[HSE06] near-interface Pt–H complex (Pt on the Si site) in Si4O5N2/Si(001), depth in Si = 3.4 Å, relative to interface 1 (remark: one site in one model; not checked against measurements): binding energy (positive if bound) relative to interstitial H 5.5 Å into the Si (Fermi level at the VBM of Si) = 0.92 eV, binding energy (positive if bound) relative to interstitial H 5.5 Å into the Si (Fermi level at mid-gap of Si) = 1.28 eV, binding energy (positive if bound) relative to interstitial H 5.5 Å into the Si (Fermi level at the CBM of Si) = 1.51 eV